When [Zr(H2NSO3)(OH)3(H2O)3] (solvent: water) (capped octahedral, singlet, ligand bound by 1 sulfuryl O; ligand, in any protonation state: sulfamate) is calculated with B3LYP-D4/C-PCM with no outer waters, the harmonic wavenumber of the highest-frequency mode is 3819 cm^-1.
We ran CCSD(T)//PBE0-D3(BJ) on the gas-phase reaction SeH(iPr) → SeH2 + propene (remark: not checked against measurements) and found that its ΔH(298 K) of reaction is 81.3 kJ/mol.
When the Ir(CH2CHCH2)(CO)3* + O* → Ir(CO)3* + CH2CH(CH2)O* step on the (111) surface of Ir is calculated with harmonic transition-state theory on optB88-vdW//rev-vdW-DF2 (remark: the same calculation in rev-vdW-DF2 missed its lab check on barriers; the saddle is only one stage's, and another may be higher; the barrier may be far too high, as the path may not begin at the reactant's lowest pose; DFT didn't follow the whole path), the log₁₀(k_−1/s⁻¹), reverse step, per site with θ = 1 for each reacting adsorbate, T = 300 °C is -11.0.
When the isolated neutral Sc–Ta diatomic system (spin-polarized (unrestricted), lowest state found) is calculated with scalar-relativistic MP2 (remark: unlike r2SCAN's), the twice the total spin projection (2S_z) at 1.3 Å is 2, the twice the total spin projection (2S_z) at 1.4 Å is 2, the twice the total spin projection (2S_z) at 1.5 Å is 2, the twice the total spin projection (2S_z) at 1.8 Å is 0.00 and the twice the total spin projection (2S_z) at 2.2 Å is 6.